Task: estimate the r2SCAN meta-GGA result for an In atom (with a share of the trapped electrons; neighbours O at 2.11, 2.13, 2.27 and 2.56 Å; nearest metal In at 2.94 Å; 3.6 Å from the defect) at interstitial H (charge -1; as a hydroxyl; nearest metals Zn at 2.2 Å, Ga at 2.2 Å, Ga at 2.6 Å, Zn at 2.8 Å and In at 3.1 Å) in InGaZnO4 (amorphous) (remark: such values missed their lab check, which had only other elements; a learned potential made the glass; metals trap two of the electrons, and in HSE06 such forms are almost never as stable as charge +1; includes a lasting rearrangement of the glass).
Answer: indium-115 quadrupolar coupling C_Q 319 MHz and quadrupolar asymmetry parameter η_Q 0.37